DFT results

compound	symmetry	theory	minimum direct energy gap less the fundamental gap with the dielectric-dependent hybrid DD-r²SCANH [eV]
OsSi4As3P	No. 1	DD-r2SCANH with spin-orbit coupling	0.50
Tl3TaS4	No. 217	DD-r2SCANH with spin-orbit coupling	0.23
double perovskite barium zinc tungstate	-	DD-r2SCANH with spin-orbit coupling	0.09
BaGa2Te4	I422	DD-r2SCANH with spin-orbit coupling	0.60
KHP2O6	P1	DD-r2SCANH	0.00
Lu2B4O8(C2O4)	C2	DD-r2SCANH with spin-orbit coupling	0.09
double perovskite Sr2InNbO6	No. 14	DD-r2SCANH with spin-orbit coupling	0.11
Rb2HgF4	No. 139	DD-r2SCANH with spin-orbit coupling	1.71